1. LiAl [Fd-3m, No. 227], anti-site disordering, long-range order parameter 0.75, where 1 is ordered and 0 random: LDA on PBEsol geometries N(EF) 0.24 states/(eV atom), E − E_perfect per atom 0.048 eV atom⁻¹
2. Al [Fm-3m, No. 225], random distribution of P on the Al sublattice, 5.8 per 100 lattice sites: LDA on PBEsol geometries N(EF) 0.39 states/(eV atom)